DFT results

Calculations on a neutral Si-site vacancy (VSi) (next to 1 Ge, 4 Si, 1 Ta and 4 W) in TaWGeSi3 [P4mm, no. 99] (24-atom cell) with optB88-vdW yield a density of states N(E) averaged over approximately EF ± 0.4 eV of 0.369 states/eV per atom.